1. Si3N4(10-10) (P31c)/AgLaOS(001) (P4/nmm) junction: r2SCAN+rVV10 with HSE06 band edges valence offset (film less substrate) -0.813 eV, conduction offset (film less substrate) 2.94 eV
2. R-3m Ti8C5(01-12) on Pm-3m SrTiO3(100): r2SCAN+rVV10 (remark: this method failed a lab check: work of separation) work of separation 3.09 J/m²